Computed values

the third transition state in the aqueous cleavage of the In-O bond of In(OH)2(H2O)-OGa(OH)2(H2O) (a cluster model of an oxide of In, Ga, Zn or Sn, such as IGZO or ITO) by oxalic acid (3 further explicit waters, etchant at 1 mol/L, a path on which the metal first binds the new group; at this point: In-O breaks) was studied in ωB97M-V/SMD//B3LYP-D4, where its In-O Wiberg bond order (bond to the leaving group) equals 0.11.